Computed values

Cd2GeSiP4 (space group I-4), Ge on Cd's site, site 2a at 0 0 0, in the growth that favours it most / r²SCAN with HSE06 band edges / charge-state +2 formation energy (EF at the VB maximum): -0.62 eV / charge-state +1 formation energy (EF at the VB maximum): 0.23 eV / charge-state 0 formation energy (EF at the VB maximum): 1.36 eV / charge-state -1 formation energy (EF at the VB maximum): 3.58 eV / charge-state -3 formation energy (EF at the VB maximum): 7.78 eV / charge-state -4 formation energy (EF at the VB maximum): 10.11 eV